First-principles data

crystal, system, method, remark, ¹⁷O quadrupolar coupling constant C_Q [MHz]
amorphous-phase InGaZnO4, "O atom (bonded to 1 In, 1 Ga and 1 Zn; 3.22 Å from the defect) at interstitial H (charge +1; as a hydroxyl; nearest metals Zn at 2.4 Å, Ga at 2.5 Å, In at 2.8 Å, In at 2.9 Å and Zn at 2.9 Å)", LAK on r2SCAN geometries, such values missed their lab check; a learned potential made the glass; includes a lasting rearrangement of the glass, 3.97